crystal; system; functional; remark; A(¹¹⁵In) principal value (smallest in magnitude) [MHz]; intermediate-magnitude principal value of the ¹¹⁵In hyperfine tensor [MHz]; A(¹¹⁵In) principal value (largest in magnitude) [MHz]
monoclinic HfO2; F_O-In_Hf, charge +1, spin 1/2, on the O site with 3 Hf at a mean 2.08 Å, about C1 symmetry, nucleus: In with 6 O at 2.09 to 2.31 Å and 1 F at 2.38 Å, part of the defect, 2.2 Å from the atom with the most spin; HSE06; the isotropic part lacks core polarization; -79.3; -82.1; -85.4
monoclinic Ga2O3; In_Ga-O_i, charge -1, spin 1/2, on the Ga site with 6 O at a mean 2.00 Å, about C1 symmetry, nucleus: In with 7 O at 2.10 to 2.29 Å, part of the defect, 2.29 Å from the atom with the most spin; HSE06; "this charge is never the stable one; the isotropic part lacks core polarization"; -155; -160; -171